orthorhombic Cl5K2ORe (Pnma), (001) slab, Cl termination above O, Cl and Cl, from the bulk band edges; r²SCAN+rVV10; electron affinity: 4.6 eV